Computed values

When HgSn₄Br₈ (space group C2/m, No. 12) is calculated with r2SCAN+rVV10, the number of 5d electrons per mercury atom in filled states is 10, the occupied Hg 5d band center relative to the valence band maximum is -4.14 eV, the number of 5s electrons per tin atom in filled states is 1.9, the occupied Sn 5s band center relative to the valence band maximum is -4.89 eV, the number of 5p electrons per tin atom in filled states is 1.5 and the number of 4p electrons per bromine atom in filled states is 5.3.

When Zr8Co2IrCu (space group C222) is calculated with DFT-r2SCAN, the number of 3d electrons per copper atom in filled states is 9.6 and the mean energy of the filled copper 3d states measured from the Fermi level is -3.82 eV.

When Rb₃Ce₂ThS₆ (space group C2/m, No. 12) is calculated with r2SCAN+rVV10, the number of 4p electrons per rubidium atom in filled states is 6.0, the mean energy of the filled rubidium 4p states measured from the Fermi level is -12.78 eV, the number of 5d electrons per cerium atom in filled states is 1.8, the number of 4f electrons per cerium atom in filled states is 1.2, the mean energy of the filled cerium 4f states measured from the Fermi level is -0.97 eV and the number of 6d electrons per thorium atom in filled states is 2.3.

We ran DFT-r2SCAN on La2Au3Zn4In (space group P-4m2) and found that its number of 5d electrons per lanthanum atom in filled states is 2.4, its mean energy of the filled lanthanum 5d states measured from the Fermi level is -2.30 eV, its number of 4f electrons per lanthanum atom in filled states is 0.2, its mean energy of the filled lanthanum 4f states measured from the Fermi level is -1.70 eV, its number of 5d electrons per gold atom in filled states is 9.7 and its mean energy of the filled gold 5d states measured from the Fermi level is -4.92 eV.

We ran DFT-r2SCAN on Ti₅GaAl₂ (space group I4/mmm, No. 139) and found that its number of 3p electrons per aluminum atom in filled states is 2.5 and its mean energy of the filled aluminum 3p states measured from the Fermi level is -2.98 eV.

When CuAgAu₁₄ (space group Amm2, No. 38) is calculated with DFT-r2SCAN, the number of 3d electrons per copper atom in filled states is 9.8, the mean energy of the filled copper 3d states measured from the Fermi level is -2.12 eV, the number of 4d electrons per silver atom in filled states is 9.9, the mean energy of the filled silver 4d states measured from the Fermi level is -4.55 eV, the number of 5d electrons per gold atom in filled states is 9.8 and the mean energy of the filled gold 5d states measured from the Fermi level is -4.25 eV.

When CsNH₂SO₃ (caesium sulfamate) (space group P2₁/c, No. 14) is calculated with DFT-r2SCAN, the number of 5p electrons per cesium atom in filled states is 6.0, the occupied Cs 5p band center relative to the valence band maximum is -5.85 eV, the number of 2p electrons per nitrogen atom in filled states is 4.3, the occupied N 2p band center relative to the valence band maximum is -4.02 eV, the number of 1s electrons per hydrogen atom in filled states is 0.5 and the occupied H 1s band center relative to the valence band maximum is -6.77 eV.

We ran DFT-r2SCAN on ScPtGa₄ (space group Cmcm, No. 63) and found that its number of 3d electrons per scandium atom in filled states is 1.8, its mean energy of the filled scandium 3d states measured from the Fermi level is -2.24 eV, its number of 5d electrons per platinum atom in filled states is 8.9, its mean energy of the filled platinum 5d states measured from the Fermi level is -4.46 eV, its number of 4s electrons per gallium atom in filled states is 1.1 and its mean energy of the filled gallium 4s states measured from the Fermi level is -6.83 eV.

When Rb2NpPu2S6 (space group C2/m) is calculated with r2SCAN+rVV10, the number of 4p electrons per rubidium atom in filled states is 6.0, the occupied Rb 4p band center relative to the valence band maximum is -11.26 eV, the number of 6d electrons per neptunium atom in filled states is 2.2, the number of 5f electrons per neptunium atom in filled states is 3.9, the occupied Np 5f band center relative to the valence band maximum is -1.23 eV and the number of 6d electrons per plutonium atom in filled states is 2.0.

We ran DFT-r2SCAN on Cr₄InAlC₂ (space group P6̄m2, No. 187) and found that its number of 3d electrons per chromium atom in filled states is 5.0, its mean energy of the filled chromium 3d states measured from the Fermi level is -2.60 eV, its number of 5s electrons per indium atom in filled states is 1.1, its mean energy of the filled indium 5s states measured from the Fermi level is -6.14 eV, its number of 5p electrons per indium atom in filled states is 2.3 and its mean energy of the filled indium 5p states measured from the Fermi level is -3.79 eV.

When Sr3NI3 (space group C2/m) is calculated with r2SCAN+rVV10, the number of 2p electrons per nitrogen atom in filled states is 4.9, the occupied N 2p band center relative to the valence band maximum is -0.17 eV, the number of 5p electrons per iodine atom in filled states is 5.7 and the occupied I 5p band center relative to the valence band maximum is -3.18 eV.

We ran DFT-r2SCAN on Sr2IrPtSn4 (space group Amm2) and found that its number of 5p electrons per tin atom in filled states is 2.9 and its mean energy of the filled tin 5p states measured from the Fermi level is -3.05 eV.

When Mn₃Pt₄Zn (space group Pmmm, No. 47) is calculated with DFT-r2SCAN, the number of 3d electrons per manganese atom in filled states is 5.5, the mean energy of the filled manganese 3d states measured from the Fermi level is -3.53 eV, the number of 5d electrons per platinum atom in filled states is 9.2, the mean energy of the filled platinum 5d states measured from the Fermi level is -3.74 eV, the number of 3d electrons per zinc atom in filled states is 10 and the mean energy of the filled zinc 3d states measured from the Fermi level is -7.54 eV.

We ran DFT-r2SCAN on Ba₃Ir₂NbO₉ (space group P6₃/mmc, No. 194) and found that its number of 5p electrons per barium atom in filled states is 5.9, its occupied Ba 5p band center relative to the valence band maximum is -12.47 eV, its number of 5d electrons per iridium atom in filled states is 6.8, its occupied Ir 5d band center relative to the valence band maximum is -3.57 eV, its number of 4d electrons per niobium atom in filled states is 2.6 and its occupied Nb 4d band center relative to the valence band maximum is -5.41 eV.

When CaTiF₆ (calcium fluorotitanate) (space group R3̄, No. 148) is calculated with DFT-r2SCAN, the number of 3d electrons per titanium atom in filled states is 1.7, the occupied Ti 3d band center relative to the valence band maximum is -2.39 eV, the number of 2p electrons per fluorine atom in filled states is 5.6 and the occupied F 2p band center relative to the valence band maximum is -1.18 eV.

When Sr2Sc4As3O2 (space group I4/mmm) is calculated with DFT-r2SCAN, the number of 3d electrons per scandium atom in filled states is 1.7, the mean energy of the filled scandium 3d states measured from the Fermi level is -3.09 eV, the number of 4s electrons per arsenic atom in filled states is 1.6, the mean energy of the filled arsenic 4s states measured from the Fermi level is -11.60 eV, the number of 4p electrons per arsenic atom in filled states is 4.4 and the mean energy of the filled arsenic 4p states measured from the Fermi level is -3.51 eV.

We ran DFT-r2SCAN on Cs₂AgAu (space group Amm2, No. 38) and found that its number of 5p electrons per cesium atom in filled states is 6.0, its mean energy of the filled cesium 5p states measured from the Fermi level is -10.20 eV, its number of 4d electrons per silver atom in filled states is 9.9, its mean energy of the filled silver 4d states measured from the Fermi level is -4.27 eV, its number of 5d electrons per gold atom in filled states is 9.9 and its mean energy of the filled gold 5d states measured from the Fermi level is -3.66 eV.

We ran r2SCAN+U on cubic Cr₃B₇O₁₃Br boracite and found that its number of 3d electrons per chromium atom in filled states is 4.4, its occupied Cr 3d band center relative to the valence band maximum is -1.59 eV, its number of 2p electrons per boron atom in filled states is 1.1, its occupied B 2p band center relative to the valence band maximum is -8.22 eV, its number of 2p electrons per oxygen atom in filled states is 4.9 and its occupied O 2p band center relative to the valence band maximum is -6.08 eV.

We ran DFT-r2SCAN on K3NaRh2O6 (space group C2/m) and found that its number of 3p electrons per potassium atom in filled states is 5.9, its mean energy of the filled potassium 3p states measured from the Fermi level is -13.84 eV, its number of 4d electrons per rhodium atom in filled states is 7.0, its mean energy of the filled rhodium 4d states measured from the Fermi level is -3.23 eV, its number of 2p electrons per oxygen atom in filled states is 5.0 and its mean energy of the filled oxygen 2p states measured from the Fermi level is -3.42 eV.

When InGa₁₄Bi (space group Amm2, No. 38) is calculated with DFT-r2SCAN, the number of 5s electrons per indium atom in filled states is 1.2, the mean energy of the filled indium 5s states measured from the Fermi level is -4.61 eV, the number of 5p electrons per indium atom in filled states is 1.6, the mean energy of the filled indium 5p states measured from the Fermi level is -3.75 eV, the number of 4s electrons per gallium atom in filled states is 1.2 and the mean energy of the filled gallium 4s states measured from the Fermi level is -5.62 eV.

We ran DFT-r2SCAN on PdPt₂Cu (space group P4/mmm, No. 123) and found that its number of 4d electrons per palladium atom in filled states is 9.2, its mean energy of the filled palladium 4d states measured from the Fermi level is -2.74 eV, its number of 5d electrons per platinum atom in filled states is 9.0, its mean energy of the filled platinum 5d states measured from the Fermi level is -3.07 eV, its number of 3d electrons per copper atom in filled states is 9.7 and its mean energy of the filled copper 3d states measured from the Fermi level is -2.43 eV.

When La₄AsSe₃ (space group I4/mmm, No. 139) is calculated with r2SCAN+rVV10, the number of 5d electrons per lanthanum atom in filled states is 2.1, the number of 4f electrons per lanthanum atom in filled states is 0.2, the mean energy of the filled lanthanum 4f states measured from the Fermi level is -2.31 eV, the number of 4s electrons per arsenic atom in filled states is 1.5, the mean energy of the filled arsenic 4s states measured from the Fermi level is -10.70 eV and the number of 4p electrons per arsenic atom in filled states is 3.7.

When LaSc₂Fe₉ (space group R3̄m, No. 166) is calculated with DFT-r2SCAN, the number of 5d electrons per lanthanum atom in filled states is 2.8, the mean energy of the filled lanthanum 5d states measured from the Fermi level is -2.43 eV, the number of 4f electrons per lanthanum atom in filled states is 0.2, the mean energy of the filled lanthanum 4f states measured from the Fermi level is -1.50 eV, the number of 3d electrons per scandium atom in filled states is 1.9 and the mean energy of the filled scandium 3d states measured from the Fermi level is -1.47 eV.

When Yb₆Cu₁₆Al₇ (space group Fm3̄m, No. 225) is calculated with DFT-r2SCAN, the number of 5d electrons per ytterbium atom in filled states is 2.2, the mean energy of the filled ytterbium 5d states measured from the Fermi level is -2.79 eV, the number of 4f electrons per ytterbium atom in filled states is 13.6, the mean energy of the filled ytterbium 4f states measured from the Fermi level is -0.66 eV, the number of 3d electrons per copper atom in filled states is 9.7 and the mean energy of the filled copper 3d states measured from the Fermi level is -3.32 eV.